single niobium adatom at a close-packed step of Cu(100) by transition-state theory on PBEsol with r2SCAN+rVV10's prefactor (remark: the same calculation in r2SCAN+rVV10 missed its lab check on barriers; the adatom is metastable, as it's lower once it enters or rearranges the surface; functionals disagree on its spin) → rate per path of hopping on the terrace (25 °C) 20 s⁻¹, rate per path of hopping on the terrace (100 °C) 3500 s⁻¹, rate per path of hopping on the terrace (250 °C) 1.3e+06 s⁻¹, rate per path of hopping on the terrace (400 °C) 3.3e+07 s⁻¹
β-phase Si₃N₄ (0001) surface functionalized with NH₂ at 6.0 groups/nm² and NH at 6.0 groups/nm², etch step (*N)2(*NH)Si(SH) + HF(g) → (*N)2(*NH)SiF + H2S(g) (HF replacing SH), 1.50 nm² cell by r2SCAN+rVV10 (remark: not checked against measurements) → adsorption energy before reaction (negative if bound) -0.75 eV
monoclinic ZrO₂ [P2₁/c, no. 14], Cl_O–F_O, charge -1, spin 1/2, on the O site with 3 Zr at a mean 2.09 Å and the O site with 3 Zr at a mean 2.09 Å, about C1 symmetry, nucleus: Zr with 5 O at 2.11 to 2.27 Å, 1 F at 2.35 Å and 1 Cl at 2.41 Å, 4.52 Å from the atom with the most spin by DFT-HSE06 (remark: this charge is never the stable one) → net spin on the atom (in its Voronoi cell) -0.005 electrons, net d spin on the atom (in its PAW sphere) -0.005 electrons
HfO₂ [Pca2₁, no. 29], polar orthorhombic structure, axes b < c < a, in tension along [001], other stresses relaxed by DFT-r2SCAN → true tensile stress (at 9.4% tensile strain) 26.5 GPa, true tensile stress (at 9.7% tensile strain) 26.1 GPa, true tensile stress (at 10% tensile strain) 25.4 GPa
bilayer of GaSe-type GaInTe2 (Te-Ga-In-Te from the bottom) on GaSe-type GaInTe2 (Te-In-Ga-Te from the bottom) in AbbA BccB stacking, sites lettered from the bottom, anions in capitals by r2SCAN+rVV10 (remark: not checked against measurements) → valence band maximum relative to the vacuum above (at 0.12 of the way from Γ to K) -5.288 eV, share of the valence band maximum on layer 1 from the bottom 48 %, share of the valence band maximum on layer 2 from the bottom 52 %, conduction band minimum relative to the vacuum above (at M) -4.132 eV, share of the conduction band minimum on layer 1 from the bottom 71 %, share of the conduction band minimum on layer 2 from the bottom 29 %
4H-SiC, Al_C center, on the hexagonal site of C, net spin 1 μB at charge 0 and 0 μB at charge -1, in a metastable form at charge -1 by DFT-r2SCAN (remark: the same atoms are lower as another defect; such values missed their lab check) → relaxation energy (charge 0, from the geometry of charge -1) 0.33 eV, Huang Rhys factor (charge 0, from the geometry of charge -1) 4.8, effective phonon energy (charge 0, along the 0/-1 configuration coordinate) 59 meV, relaxation energy (charge -1, from the geometry of charge 0) 0.34 eV, Huang Rhys factor (charge -1, from the geometry of charge 0) 4.8, effective phonon energy (charge -1, along the 0/-1 configuration coordinate) 61 meV
amorphous Ga-Zn oxide (Ga:Zn = 5:1), O atom (bonded to 2 Ga and 1 Zn; 3.12 Å from the defect) at an O vacancy (charge 0; the missing O was bonded to 1 Ga and 2 Zn; nearest metals Ga at 1.5 Å, Zn at 1.6 Å, Zn at 2.5 Å, Ga at 3.2 Å and Ga at 3.5 Å) by HSE06 on r2SCAN geometries (remark: such values missed their lab check; a learned potential made the glass) → quadrupole coupling C_Q of ¹⁷O 4.42 MHz
W [Pm3̄n, no. 223], sodium diffusion via vacancies, on W's site, paired with a vacancy of W by DFT-r2SCAN (remark: not checked against measurements) → migration barrier (along [010]) 3.51 eV, upper bound on the migration barrier (in all three dimensions) 3.75 eV, top of the highest hop in which the guest moves (above the lowest guest-vacancy pair) 2.80 eV, solute-vacancy binding energy (positive if they attract) 1.09 eV
α-cristobalite SiO2(101) with 4.9 single silanols per nm², band of the bend of CH bonded to two C and Hf (the 5th highest in wavenumber of 6 such; 4 modes per cell) at the reacting site after the step O-H* + HfCp2Me2 → O-Hf(C5H5)2Me* + CH4, 1.6 nm² cell by r2SCAN+rVV10 (remark: such values missed their lab check in r2SCAN+rVV10; the product may have lower forms) → harmonic wavenumber (intensity-weighted mean) 928 cm-1, harmonic wavenumber with D in place of H 734 cm-1
Ge-I, S_Ge center, charge +2, no free-carrier scattering, 1e20 defects/cm³ by HSE06 (partly with r2SCAN force constants) + T-matrix and Boltzmann transport (remark: the same calculation in r2SCAN missed its lab check on dopants that give free carriers; from a small supercell, whose images affect the defect strongly) → lattice thermal conductivity at 200 K 73.4 W/(m K), lattice thermal conductivity at 400 K 38.8 W/(m K), lattice thermal conductivity at 600 K 26.4 W/(m K)
a-In-Ga-O (cation ratio In:Ga = 1:2), O atom (neighbours Ga at 1.83 Å (which has 5 O), Ga at 1.90 Å (5 O), In at 2.23 Å (6 O)), defect-free, quenched sample 8, 1 eV broadening, energy scale calibrated to ZnO's measured peak by LAK with a full core hole on r2SCAN geometries (remark: such values missed their lab check; a learned potential made the glass) → onset of the O K-edge absorption (where the cross-section reaches 0.25 Mb) 532.56 eV, centroid of the O K-edge absorption (over 528 to 548 eV) 538.70 eV, peak energy of the O K-edge absorption (1st of 3 peaks) 534.4 eV, peak energy of the O K-edge absorption (2nd of 3 peaks) 536.4 eV, peak energy of the O K-edge absorption (3rd of 3 peaks) 539.3 eV
amorphous In-Ga oxide (In:Ga = 1:5), O atom (bonded to 1 In and 2 Ga; 1.87 Å from the defect) at interstitial H (charge -1; as a hydroxyl; nearest metals Ga at 2.3 Å, Ga at 2.6 Å, In at 2.7 Å, Ga at 2.8 Å and Ga at 3.1 Å) by DFT-r2SCAN (remark: not checked against measurements; a learned potential made the glass; metals trap two of the electrons, and in HSE06 such forms are almost never as stable as charge +1; without the cell's charged background, about 0.2 eV higher per unit of positive charge; with the core hole its sign may differ) → initial-state O 1s binding-energy shift (relative to its element's mean in the defect-free film) -0.11 eV, initial-state O 1s binding-energy shift (relative to the same atom without the defect) 0.10 eV
ZB GaAs, Be_Ga–Ga_As, charge +1, atom: As with 1 Be at 2.22 Å and 3 Ga at 2.47 to 2.52 Å, 2.2 Å from the defect by HSE06 ΔSCF on r2SCAN geometries (remark: such values missed their lab check; the ground state's spin is unsure; one k-point can split like atoms by about 0.3 eV) → core-level As 3d binding-energy shift (relative to the perfect crystal) 0.13 eV
Ta(CH₃)₃Cl₂ on CH₃CH(CH₂)CH₃-covered, Al-terminated Al₃Ta(110) (CH₃CH(CH₂)CH₃ coverage 3.6 nm⁻²), 1.4 nm² cell by r2SCAN+rVV10//rev-vdW-DF2 (remark: the same calculation in rev-vdW-DF2 missed its lab check on clean surfaces) → adsorption energy (negative if bound) -0.51 eV
diffusion of the pair of substitutional Ru and a vacancy on Si sites in bulk C11b WSi2 by DFT-r2SCAN (remark: not checked against measurements) → migration barrier 1.01 eV
single germanium vacancy near the boundary between SiO₂ and (001) Si₀.₅Ge₀.₅ pseudomorphically strained to silicon, 3.3 Å into the Si0.5Ge0.5 from interface 2, at a site bonded to 2 Ge + 2 Si by DFT-HSE06 (remark: one site in one model; a nearby site is lower; a lower state of another sort isn't counted; includes a wider rearrangement of the stack; its rebonding leaves an atom further out short of a bond; not converged with the cell's size; this method missed its lab check) → effective correlation energy U (charge -1) 1.12 eV